Ti₄Ta₄Se₃S in I4mm, no. 107
functional: HSE06+D3(BJ)
electronic DOS in a window of about ±0.4 eV centered on the Fermi energy: 0.383 states/eV per atom